formula & symmetry & theory & band center of the strongest IR absorption [1/cm] & integrated intensity of the strongest infrared absorption band [km/mol] & total integrated IR intensity [km/mol] & highest polar longitudinal optical phonon frequency [1/cm] \\
\hline
CrNbF$_{6}$ & No. 2 & r²SCAN+U and HSE06 & 502 & 835 & 2978 & 684 \\
Ag$_{2}$Bi$_{2}$Al$_{2}$S$_{3}$Cl$_{8}$ & No. 190 & r²SCAN+rVV10 and r²SCAN & 524 & 1322 & 3932 & 564 \\
TiNbSbO$_{6}$ & No. 2 & r²SCAN & 257 & 2024 & 16721 & 896 \\
CaMoF$_{6}$ & No. 148 & r²SCAN+U and HSE06 & 514 & 1352 & 2824 & 663 \\
Sr$_{3}$Bi$_{2}$Te$_{2}$S$_{4}$ & No. 166 & r²SCAN+rVV10 and r²SCAN & 179 & 1573 & 5294 & 287 \\
BaBi$_{6}$O$_{4}$(PO$_{4}$)$_{4}$ & No. 2 & r²SCAN & 1030 & 4767 & 30933 & 1115 \\
AlTiO3 & P1 & r²SCAN+U and HSE06 & 484 & 728 & 4891 & 819 \\
Nb$_{3}$TeI$_{7}$ & No. 156 & r²SCAN+rVV10 and r²SCAN & 178 & 376 & 616 & 274 \\